The (110) surface of SbO(AsO4) (C2/c) was studied in HSE06, with the vacuum from r2SCAN+rVV10, where its electron affinity by HSE06 at the most stable face equals 7.54 eV.